First-principles data

SevenNet-l3i5 (machine-learned potential) run on NbTaLi2O6 (No. 5), uniaxially strained by -0.5% along [001] finished: energy relative to the unstrained cell = 0.092 meV/atom, uniaxial stress, positive in tension = -0.460 GPa